DFT results

MgZnO2 (Pmc21) with 6.25% of the Mg sites occupied by Zr (1.3×10²¹ cm⁻³) (long-range-ordered alloy, regularly spaced neutral dopants, constrained to the pristine r2SCAN cell, no SO coupling) was studied in LAK on r2SCAN geometries (remark: not checked against measurements), where its band centre of the lowest Zr d band within the conduction band, measured from the valence band maximum equals 4.98 eV, its low-energy edge of the lowest zirconium d level in the conduction band above the valence-band edge equals 4.87 eV, its E_top − E_VBM of the lowest Zr d resonance in the conduction band equals 5.10 eV, its filling of the lowest zirconium d level in the conduction band equals 0.0 % and its share on Zr of the lowest Zr d level in the conduction band equals 74 %.